Calculations on Y₂Au₃Ga₅ in P-4m2 with r²SCAN yield an unscreened Drude plasma energy of 5.25 eV, a lowest principal unscreened plasma frequency of 4.49 eV, a lowest plasmon excitation energy of 13.67 eV, a percentage of solar radiation absorbed by an opaque slab of 40 %, a VLT (10 nm film) of 22 % and a width of the photon-energy range with hyperbolic dispersion of 0.00 eV.

With r²SCAN, we obtain for BaNi₃Si₂ in C2/m an unscreened Drude plasma energy of 3.07 eV, a lowest principal unscreened plasma frequency of 1.96 eV, a lowest plasmon excitation energy of 12.51 eV, a −Re(ε)/Im(ε) at a wavelength of 633 nm of 0.40, a percentage of solar radiation absorbed by an opaque slab of 42 % and a VLT (10 nm film) of 39 %.

Calculations on LaScGa6 in P4/mmm with r²SCAN yield an unscreened Drude plasma energy of 5.95 eV, a lowest plasmon excitation energy of 13.91 eV, a −Re(ε)/Im(ε) at a wavelength of 633 nm of 0.51, a percentage of solar radiation absorbed by an opaque slab of 28 %, a VLT (10 nm film) of 14 % and a width of the photon-energy range with hyperbolic dispersion of 0.00 eV.

Calculations on Sr₃In₉Ga₂ in Immm with r²SCAN yield an unscreened Drude plasma energy of 4.10 eV, a lowest principal unscreened plasma frequency of 3.48 eV, a lowest plasmon excitation energy of 11.14 eV, a −Re(ε)/Im(ε) at a wavelength of 633 nm of 0.33, a percentage of solar radiation absorbed by an opaque slab of 31 % and a VLT (10 nm film) of 17 %.

Calculations on Rb₅PdAuO₂ in P4/mmm with r2SCAN+rVV10 yield an unscreened Drude plasma energy of 0.61 eV, a lowest principal unscreened plasma frequency of 0.34 eV, a percentage of solar radiation absorbed by an opaque slab of 84 %, a VLT (10 nm film) of 84 %, a width of the photon-energy range with hyperbolic dispersion of 0.00 eV and a mean imaginary part of the interband dielectric function from 800 to 2500 nm of 1.1.

Calculations on Ca₂YZn₄Ge₄ in Immm with r²SCAN yield an unscreened Drude plasma energy of 3.58 eV, a lowest principal unscreened plasma frequency of 2.18 eV, a lowest plasmon excitation energy of 14.16 eV, a percentage of solar radiation absorbed by an opaque slab of 52 %, a VLT (10 nm film) of 25 % and a width of the photon-energy range with hyperbolic dispersion of 0.00 eV.

Calculations on Ba₃Zn₈Al₃ in Immm with r²SCAN yield an unscreened Drude plasma energy of 3.62 eV, a lowest principal unscreened plasma frequency of 2.77 eV, a lowest plasmon excitation energy of 10.51 eV, a −Re(ε)/Im(ε) at a wavelength of 633 nm of 0.19, a percentage of solar radiation absorbed by an opaque slab of 36 % and a VLT (10 nm film) of 19 %.

Calculations on CaMgIr₄ in F-43m with r²SCAN yield an unscreened Drude plasma energy of 3.99 eV, a −Re(ε)/Im(ε) at a wavelength of 633 nm of 0.38, a percentage of solar radiation absorbed by an opaque slab of 32 %, a VLT (10 nm film) of 12 % and a mean imaginary part of the interband dielectric function from 800 to 2500 nm of 49.

Calculations on Ir₂ZnSi in Fm-3m with r²SCAN yield an unscreened Drude plasma energy of 5.13 eV, a lowest plasmon excitation energy of 20.28 eV, a percentage of solar radiation absorbed by an opaque slab of 47 %, a VLT (10 nm film) of 28 % and a mean imaginary part of the interband dielectric function from 800 to 2500 nm of 22.

Calculations on MnNb₄S₈ in P6₃/mmc with r²SCAN yield an unscreened Drude plasma energy of 1.90 eV, a lowest principal unscreened plasma frequency of 1.21 eV, a lowest plasmon excitation energy of 21.29 eV, a percentage of solar radiation absorbed by an opaque slab of 68 %, a VLT (10 nm film) of 45 % and a width of the photon-energy range with hyperbolic dispersion of 0.00 eV.

With r²SCAN, we obtain for CoNiZnGe in F-43m an unscreened Drude plasma energy of 6.14 eV, a lowest plasmon excitation energy of 18.74 eV, a percentage of solar radiation absorbed by an opaque slab of 44 %, a VLT (10 nm film) of 29 % and a mean imaginary part of the interband dielectric function from 800 to 2500 nm of 9.7.

Calculations on SrLa₄Bi₅ in Immm with r2SCAN+rVV10 yield an unscreened Drude plasma energy of 2.20 eV, a lowest principal unscreened plasma frequency of 1.85 eV, a lowest plasmon excitation energy of 9.37 eV, a percentage of solar radiation absorbed by an opaque slab of 63 %, a VLT (10 nm film) of 47 % and a width of the photon-energy range with hyperbolic dispersion of 0.00 eV.

With r²SCAN, we obtain for LaScAu in P4/nmm an unscreened Drude plasma energy of 3.62 eV, a lowest principal unscreened plasma frequency of 3.07 eV, a lowest plasmon excitation energy of 5.56 eV, a −Re(ε)/Im(ε) at a wavelength of 633 nm of 0.03, a percentage of solar radiation absorbed by an opaque slab of 44 % and a VLT (10 nm film) of 24 %.

Calculations on Rh₃Ge₂ in P-3m1 with r²SCAN yield an unscreened Drude plasma energy of 5.22 eV, a lowest principal unscreened plasma frequency of 5.04 eV, a lowest plasmon excitation energy of 20.54 eV, a percentage of solar radiation absorbed by an opaque slab of 46 %, a VLT (10 nm film) of 28 % and a width of the photon-energy range with hyperbolic dispersion of 0.00 eV.

With r²SCAN, we obtain for Hf₆PtAu in Pm-3 an unscreened Drude plasma energy of 3.73 eV, a lowest plasmon excitation energy of 15.94 eV, a −Re(ε)/Im(ε) at a wavelength of 633 nm of 0.19, a percentage of solar radiation absorbed by an opaque slab of 36 %, a VLT (10 nm film) of 16 % and a mean imaginary part of the interband dielectric function from 800 to 2500 nm of 38.

With r²SCAN, we obtain for La3Pt2Cu2Si4 in Immm an unscreened Drude plasma energy of 3.38 eV, a lowest principal unscreened plasma frequency of 2.87 eV, a lowest plasmon excitation energy of 14.42 eV, a percentage of solar radiation absorbed by an opaque slab of 48 %, a VLT (10 nm film) of 37 % and a width of the photon-energy range with hyperbolic dispersion of 0.00 eV.